{"formula": "CsRbRu2S4", "sg": "Cm, #8", "xc": "r2SCAN+rVV10", "Cs 5p PDOS per atom integrated over occupied states": 6.0, "cesium 5p band centre (filled states only, valence band top at zero) [eV]": -8.79, "Rb 4p PDOS per atom integrated over occupied states": 6.0, "rubidium 4p band centre (filled states only, valence band top at zero) [eV]": -11.61, "Ru 4d PDOS per atom integrated over occupied states": 6.9, "ruthenium 4d band centre (filled states only, valence band top at zero) [eV]": -3.28}